compound	symmetry	system	expt.	functional	formation energy [eV per atom]
brannerite-type CdO₆V₂	#12	-	-	r²SCAN	-2.30
LaO₃Rh	#62	-	-	r²SCAN	-2.39
Cd₄GeS₆	#9	-	-	r²SCAN	-0.70
As₈GaIn₇S₃₂	#82	-	-	HSEsol	-0.29
KP₂S₆Sb	#4	-	-	r²SCAN	-0.58
InAlSb2	P-4m2	-	-	r2SCAN+rVV10	-0.21
rock-salt SnTe	Fm-3m	no spin	SnTe (cubic, Fm-3m): formation enthalpy = -61 kJ/mol	HSEsol	-0.28
BiScTe3	R3m	-	-	HSE06+D3	-0.83
NaRhSe₂	#166	-	-	r2SCAN+rVV10	-0.83
Cl₆Cs₂MoNa double perovskite	#225	-	-	r2SCAN+U+rVV10	-1.95
Au₂Gd	#139	-	-	r²SCAN	-0.85
O₄₀Sc₁₅Sr₁₆Y	#8	-	-	r²SCAN	-3.43
O₃PbV	#99	-	-	r2SCAN+U	-2.06
AgInSe₄Sn	#82	-	-	r²SCAN	-0.49
Cu₂In₂MgS₅	#20	-	-	r2SCAN+rVV10	-0.83
CsO₁₂Sb₃Zr₂	#167	-	-	r²SCAN	-2.15
Y6AgS4	C2/m	-	-	r²SCAN	-1.66
Cu2CdGeTe2S2	C2	-	-	r²SCAN	-0.34
Na₂Ni₃O₅	#2	-	-	r2SCAN+U+rVV10	-1.29
GeLi₂SrTe₄	#121	-	-	HSE06+D3	-0.97
AgBr₆GdNa₂	#14	-	-	r2SCAN+rVV10	-1.64
C₃N₂Ti₈	#166	-	-	r²SCAN	-1.18
Al72PoO71N24	Cm	-	-	r²SCAN	-2.70
AsLaS	#62	-	-	r2SCAN+rVV10	-1.93
CaGeN₂	#122	-	-	r2SCAN+rVV10	-0.87
Sc3AsTe	P21/m	-	-	r2SCAN+rVV10	-1.19
Nb₃Pd	#223	-	-	r²SCAN	-0.16
Y2Sc2Ge2O	I4/mmm	-	-	r²SCAN	-1.65
Be₁₅S₈Te₈Zn	#5	-	-	r2SCANh	-0.80
Ge₂Hg₃K₂Se₈	#41	-	-	r2SCAN+rVV10	-0.60
TiGe15Te8Se8	P1	-	-	r²SCAN	-0.13
S₂Sc₃	#166	-	-	r2SCAN+rVV10	-1.72